Calculated properties

1. lithium triniobate in P2$_{1}$/c: DFT (r2SCAN) magnetic moment 0.00 μB/atom
2. cubic cadmium telluride: r2SCANh magnetic moment 0.00 μB/atom
3. GdBiSe3 in R3m: r2SCAN+rVV10 magnetic moment 0.00 μB/atom
4. Hf$_{2}$MgN$_{3}$ in C2/m: DFT (r2SCAN) magnetic moment 0.00 μB/atom